| formula | symmetry | system | method | result | experiment |
|---|---|---|---|---|---|
| Pt2NiAl | P4/mmm | - | r2SCAN meta-GGA | mass density 14.61 g/cm³; formation energy with respect to competing phases -30 meV atom⁻¹; cohesive energy 5.60 eV/atom; total density of states (TDOS) at EF 0.42 per eV per atom | - |
| CuBe3Zn2 | R-3m | - | r2SCAN meta-GGA | mass density 5.88 g/cm³; formation energy with respect to competing phases 23 meV atom⁻¹; cohesive energy 3.10 eV/atom; total density of states (TDOS) at EF 0.17 per eV per atom | - |
| rock-salt magnesium monosulfide | - | - | r2SCAN+rVV10 | mass density 2.68 g/cm³; formation energy with respect to competing phases -846 meV atom⁻¹; cohesive energy 4.15 eV/atom | density = 2.66 g/cm³ (NaCl type), cohesive energy = 739 kJ/mol, or 3.83 eV per atom (heats of formation) |
| BeTiN2 | P3m1 | - | r2SCAN meta-GGA | mass density 3.99 g/cm³; cohesive energy 5.94 eV/atom | - |
| lanthanum orthoniobate (LaNbO4) | C2/c | - | r2SCAN+rVV10 | mass density 5.97 g/cm³; formation energy with respect to competing phases -80 meV atom⁻¹; cohesive energy 7.20 eV/atom | LaNbO4 (monoclinic, C2/c): density = 5.906 g/cm³ (powder, X-ray density, XRD unit cell) |
| NiPtPb3 | P-3m1 | ISPIN = 1 | r2SCAN meta-GGA | mass density 12.73 g/cm³; cohesive energy 3.82 eV/atom; total density of states (TDOS) at EF 0.431 per eV per atom | - |
| CsNb18V12Mo2Cr15Si8Te2 | P-6m2 | - | r2SCAN meta-GGA | mass density 7.13 g/cm³; formation energy with respect to competing phases 139 meV atom⁻¹; cohesive energy 5.03 eV/atom; total density of states (TDOS) at EF 0.55 per eV per atom | - |
| Li15Mg3N7 | P3m1 | - | r2SCAN meta-GGA | mass density 2.00 g/cm³; formation energy with respect to competing phases 15 meV atom⁻¹; cohesive energy 3.04 eV/atom | - |
| VNiPt2 | I4/mmm | - | r2SCAN meta-GGA | mass density 15.31 g/cm³; formation energy with respect to competing phases 31 meV atom⁻¹; cohesive energy 5.64 eV/atom; total density of states (TDOS) at EF 0.75 per eV per atom | - |
| lanthanum oxytelluride (La2O2Te) | I4/mmm | - | r2SCAN meta-GGA | mass density 6.47 g/cm³; cohesive energy 6.47 eV/atom | - |
| Li2Ni23O24 | P2/m | - | r2SCAN+U | mass density 6.53 g/cm³; formation energy with respect to competing phases 31 meV atom⁻¹ | - |
| cuspidine-type Pr4Ga2O9 | - | - | r2SCAN meta-GGA | mass density 5.86 g/cm³; formation energy with respect to competing phases 10 meV atom⁻¹ | - |
| Nb2O3 | P-1 | - | r2SCAN meta-GGA | mass density 6.75 g/cm³; cohesive energy 6.73 eV/atom; total density of states (TDOS) at EF 0.216 per eV per atom | - |
| MnAlSi | P4/nmm | - | r2SCAN meta-GGA | mass density 4.38 g/cm³; formation energy with respect to competing phases 37 meV atom⁻¹; cohesive energy 4.11 eV/atom; total density of states (TDOS) at EF 0.30 per eV per atom | - |
| ZrW4Cu | P4/nmm | - | r2SCAN meta-GGA | mass density 15.24 g/cm³; formation energy with respect to competing phases 68 meV atom⁻¹; cohesive energy 6.93 eV/atom; total density of states (TDOS) at EF 0.45 per eV per atom | - |
| Cd2Sn2As3P | C2 | - | r2SCAN+rVV10 | mass density 5.47 g/cm³; formation energy with respect to competing phases 2 meV atom⁻¹; cohesive energy 2.96 eV/atom | - |